{"formula": "Ga4PSb3", "sg": "R3m", "xc": "PET-MAD-S 1.6 (machine-learned potential)", "E_form [eV atom⁻¹]": -0.25}
{"formula": "N2TaZr", "sg": "P-62m", "xc": "r2SCAN", "E_form [eV atom⁻¹]": -1.37}
{"formula": "Ca2GaSn", "sg": "Amm2", "xc": "SevenNet-l3i5 (machine-learned potential)", "E_form [eV atom⁻¹]": -0.59}
{"formula": "Mg2PbSnS4", "sg": "P2/m", "xc": "LDA", "remark": "doubtful: it includes the strain energy of another functional's geometry", "E_form [eV atom⁻¹]": -1.02}
{"formula": "In4Al2PSb5", "sg": "P3m1", "xc": "LDA", "E_form [eV atom⁻¹]": -0.10}
{"formula": "Mg3O4Zn", "sg": "Cmmm", "xc": "LDA", "E_form [eV atom⁻¹]": -2.76}
{"formula": "Mo2NbTaW4", "sg": "P-4m2", "xc": "PET-MAD-S 1.6 (machine-learned potential)", "E_form [eV atom⁻¹]": -0.07}
{"formula": "BrCl3PbSr", "sg": "Pmm2", "xc": "r²SCAN+rVV10", "E_form [eV atom⁻¹]": -2.11}
{"formula": "Hf6InSc2", "sg": "Immm", "xc": "LDA", "remark": "doubtful: it includes the strain energy of another functional's geometry", "E_form [eV atom⁻¹]": -0.03}
{"formula": "ZrNb3O6", "sg": "R-3", "xc": "r2SCAN", "E_form [eV atom⁻¹]": -2.88}
{"formula": "F6GaHgRb", "sg": "P312", "xc": "SevenNet-0 (machine-learned potential)", "E_form [eV atom⁻¹]": -2.29}
{"formula": "As2Ta", "sg": "P6_422", "xc": "PET-MAD-S 1.6 (machine-learned potential)", "E_form [eV atom⁻¹]": -0.08}